Simulation summary

1. tetragonal Cs2TlVSe4 (space group I-42m), (001) surface, 11.5 Å film: HSE06 calculated min. direct gap 1.667 eV